Calculations on gaseous NbOBr2⁺ (cation of: dibromooxoniobium) with ωB97M-V//ωB97X-D3(BJ) yield a ground-state spin multiplicity of 1.

Calculations on 1/2[1-11](110) slip in cubic NiGa (#221) with r2SCAN (remark: not checked against measurements; the energy rises all the way to the end) yield a unstable stacking fault energy (relaxed only along the normal) of 554 mJ/m² and a fraction of the slip at the energy's maximum (relaxed only along the normal) of 1.

With transition-state theory with Eckart tunneling on PBE0-D3(BJ)//ωB97X-D3(BJ), we obtain for the gas-phase ligand exchange Cu(iPr-amd) + SiH3N(CH3)2 → Cu(N(CH3)2) + SiH3N(C(CH3)(NCH(CH3)2))(CH(CH3)2) (iPr-amd: N,N'-diisopropylacetamidinate) (remark: not checked against measurements; in ωB97M-V at 300 °C it's limited by the products' separation, so only an upper bound; overstated, as the saddle lies below the reactants) a log10 of the rate constant in cm³ molecule⁻¹ s⁻¹ (100 °C, high-pressure limit) of -21.0, a log10 of the rate constant in cm³ molecule⁻¹ s⁻¹ (200 °C, high-pressure limit) of -18.6, a log10 of the rate constant in cm³ molecule⁻¹ s⁻¹ (300 °C, high-pressure limit) of -17.0 and a log10 of the rate constant in cm³ molecule⁻¹ s⁻¹ (400 °C, high-pressure limit) of -15.9.

With HSE06-D3(BJ)//r²SCAN+rVV10, we obtain for the etch reaction 1/2 Al2O3(s) + 3 HCl(g) + NH3(g) → AlCl3(NH3)(g) + 1.5 H2O(g) of bulk Al2O3 (R-3c) (remark: only r2SCAN+rVV10 has a lab check's verdict) an overall reaction energy per atom removed of -0.14 eV.

With LDA on r²SCAN+rVV10 geometries, we obtain for a substrate-free Hf0.5Zr0.5O2 film 8 cation layers thick, cut parallel to the (112) plane of the tetragonal P42/nmc crystal (hkl for a 3.6 × 3.6 × 5.2 Å cell, Hf/Zr planes alternating, 1 × (O → NH) per face per 37 Å²) (remark: not checked against measurements; it may have no barrier to the lower form; sensitive to the arrangement of H; only metastable) a magnitude of the difference between its faces' vacuum levels of 0.57 eV.

With r2SCAN, we obtain for V_O defect in amorphous In-Ga-Zn oxide, In/Ga/Zn = 3/1/2 (averaged over O sites with 1 In + 2 Ga neighbours) (remark: a learned potential made the glass; not checked against measurements) an energy relative to the average O site (charge +2) of 0.31 eV.

With rev-vdW-DF2, we obtain for the reaction 2 NiSi(s) + NiCl2(g) → 3/2 Ni2Si(s) + 1/2 SiCl4(g) (remark: this method missed its lab check, putting depositions too far uphill) an electronic reaction energy of -3.32 eV, a reaction free energy with each gas at 1 bar (200 °C) of -2.82 eV, a reaction free energy with each gas at 1 bar (300 °C) of -2.72 eV and a reaction free energy with each gas at 1 bar (400 °C) of -2.62 eV.

Calculations on polar orthorhombic (Pca21) HfO2 with uncompensated vacancies on 3.12% of the O sites ((111) film at +2% biaxial strain, Hf32O62 cell, single domain, axis 1 the long one and 3 along the polarization as counted from fluorite) with r2SCAN (remark: not checked against measurements) yield an elastic constant C11 of 302 GPa, an elastic constant C22 of 380 GPa, an elastic constant C33 of 368 GPa, an elastic constant C23 of 111 GPa, an elastic constant C13 of 75 GPa and an elastic constant C12 of 105 GPa.

With r²SCAN+rVV10//rev-vdW-DF2, we obtain for CH3CCH on Co/Si-terminated CoSi2(110) (remark: the same calculation in rev-vdW-DF2 missed its lab check on binding energies) a harmonic free energy of adsorption at 10 Pa (200 °C) of -1.50 eV, a harmonic free energy of adsorption at 10 Pa (300 °C) of -1.22 eV and a harmonic free energy of adsorption at 10 Pa (400 °C) of -0.95 eV.

With RPBE//r²SCAN+rVV10, we obtain for the etch step CH3Cl(g) → CH3 (on 2 Cu) + Cl (on 2 Cu) (CH3Cl breaking its C-Cl bond) on Cu (110) surface, no adsorbates (surface unit cell of 1.08 nm²) (remark: not checked against measurements; a structure isn't fully relaxed) an activation barrier (from the adsorbed state) of 0.87 eV, a transition-state energy (relative to the separated reactants) of 1.06 eV, a reverse barrier of 2.04 eV and an overall barrier (largest rise from any state to a later one) of 1.06 eV.

Calculations on SiFN(CH3)2 on Ni/Si-terminated NiSi(111) with rev-vdW-DF2 (remark: the surface itself rearranges) yield a shortest bond from adsorbate N to surface Si of 1.94 Å, a shortest bond from adsorbate Si to surface Si of 2.37 Å, a shortest bond from adsorbate Si to surface Ni of 2.43 Å, a longest C-N bond length within the adsorbate of 1.50 Å, a N-Si bond length within the adsorbate of 1.96 Å and a Si-F bond length within the adsorbate of 1.64 Å.

Calculations on the gas-phase dissociation Hf(OMe)4(NHMe2) → Hf(OMe)3(NHMe2) + OCH3 with r²SCAN-D4//ωB97X-D3(BJ) (remark: not checked against measurements) yield a bond dissociation energy at 0 K of 4.90 eV.